First-principles data

orthorhombic YAlTe$_{3}$ [Cmc2$_{1}$] / HSE06+D3 / theoretical bandgap energy: 1.50 eV
trigonal Ti$_{3}$WAl$_{2}$ [P$\bar{3}$m1] / r2SCAN / crystallographic density D$_{x}$: 6.62 g cm⁻³ / decomposition energy (negative if stable): -31 meV atom⁻¹ / cohesion energy: 5.24 eV atom⁻¹ / D(E$_{F}$): 0.33 per eV per atom
monoclinic Ga$_{3}$F$_{8}$ [C2/c] / r2SCAN / ε$_{∞}$ (r2SCAN): 2.47
orthorhombic InAlP$_{2}$ [Pmc2$_{1}$] / HSE06 with spin-orbit coupling where it matters, averaged at 300 K, over all directions / HSE06 mean hole effective mass m$_{h}$*: 0.57 m_e
pyrochlore La$_{2}$Sn$_{2}$O$_{7}$(3 3 1) slab / r2SCAN (remark: may be polar) / surface energy γ: 1.45 J/m^2
cubic In$_{4}$Si$_{3}$P$_{3}$N$_{13}$ [P$\bar{4}$3n] / r2SCAN / formation energy: -0.69 eV atom⁻¹
rhombohedral KPa$_{3}$P$_{4}$ [R$\bar{3}$m] / r2SCAN / average volume per atom: 24.7 A^3/atom
orthorhombic NbMoTe$_{3}$I [Pmmn] / the single-layer tool (HSE06, on r2SCAN+rVV10's structure) / HSE06 band gap of the free-standing monolayer: 1.44 eV
monoclinic Mg$_{2}$ZnO$_{3}$(1 0 $\bar{1}$) slab [C2/m] / r2SCAN / ionization energy: 5.21 eV
orthorhombic RbPd$_{3}$GeSi [Ima2] / r2SCAN / formation energy: -0.48 eV atom⁻¹
tetragonal Sr$_{7}$PtSn$_{8}$O$_{24}$ [P4mm] / r2SCANh (remark: without LO-TO splitting) / highest Γ-point phonon frequency: 783 1/cm
trigonal Sc$_{2}$Ti$_{6}$TaN$_{9}$ [P$\bar{3}$1m] / r2SCAN / incompressibility: 281 GPa
tetragonal GaAlSb$_{2}$(1 1 2) slab [P$\bar{4}$m2] / r2SCAN (remark: on (112), with the saddle 0.12 eV below the gas) / r2SCAN E$_{act}$ for surface dissociation of NH$_{3}$ (gas-phase initial state): 0.00 eV
hexagonal ScRe$_{3}$N$_{6}$ [P6$_{3}$/mcm] / r2SCAN / average volume per atom: 11.3 A^3/atom
monoclinic CuInTeS(1 1 0) slab [Cc] / r2SCAN+rVV10 / surface energy γ: 0.54 J/m^2
orthorhombic RhAs(2 1 0) slab [Pnma] / r2SCAN / surface energy γ: 0.90 J/m^2
monoclinic TiV$_{2}$O$_{7}$ [C2] / r2SCAN / crystallographic density D$_{x}$: 3.25 g cm⁻³ / decomposition energy (negative if stable): 12 meV atom⁻¹ / cohesion energy: 6.13 eV atom⁻¹
Ag14As [C2/m] / r2SCAN / incompressibility: 100 GPa
Tl2CdTe4 [I-4] / r2SCAN+rVV10 / formation energy: -0.23 eV atom⁻¹
PdThOTe [P4/nmm], (001) surface / r2SCAN / surface energy γ: 0.47 J/m^2
tetragonal Ni$_{12}$In$_{2}$AlTe$_{2}$ [I4mm] / PBEsol (remark: the magnetic order is undecided) / magnetic moment: 0.07 Bohr magnetons per atom
rhombohedral AuScSe$_{2}$ [R$\bar{3}$m] / r2SCAN+rVV10 / crystallographic density D$_{x}$: 6.49 g cm⁻³ / decomposition energy (negative if stable): 106 meV atom⁻¹ / cohesion energy: 4.51 eV atom⁻¹
orthorhombic MoCd$_{7}$As$_{16}$(2 1 1) slab [I222] / r2SCAN+rVV10 (remark: may be polar) / surface energy γ: 0.58 J/m^2
hexagonal Mn$_{5}$O$_{8}$ [P6$_{3}$mc] / r2SCAN+U / OH* binding free energy ΔG_OH: 1.00 eV / overpotential for the oxygen evolution reaction (OER): 0.93 V / ΔG_O* − ΔG_OH*: 2.16 eV / absolute deviation of the OH* → O* reaction free energy from 1.6 eV: 0.56 eV